Calculated properties

Calculations on La2Ir5B4 (space group Fmmm) with DFT (r2SCAN) yield a shear modulus μ of 120 GPa and an elastic modulus (E) of 304 GPa. Calculations on Sc2In2N (space group R-3m) with r²SCAN+rVV10 yield a shear modulus μ of 39 GPa and an elastic modulus (E) of 104 GPa. Calculations on Hg2GeSe4 (space group #82) with r²SCAN+rVV10 yield a shear modulus μ of 18 GPa and an elastic modulus (E) of 47 GPa. With DFT (r2SCAN), we obtain for Hf2ScSb (space group #63) a shear modulus μ of 50 GPa and an elastic modulus (E) of 128 GPa. With DFT (r2SCAN), we obtain for Ti11IrB24 (space group R-3m) a shear modulus μ of 237 GPa and an elastic modulus (E) of 545 GPa. Calculations on Sn2AgPtSr2 (space group #26) with r²SCAN+rVV10 yield a shear modulus μ of 29 GPa and an elastic modulus (E) of 76 GPa. With DFT (r2SCAN), we obtain for TaWN2 (space group P-6m2) a shear modulus μ of 209 GPa and an elastic modulus (E) of 529 GPa. Calculations on Ta8Ti7ScC16 (space group #2) with DFT (r2SCAN) yield a shear modulus μ of 221 GPa and an elastic modulus (E) of 528 GPa.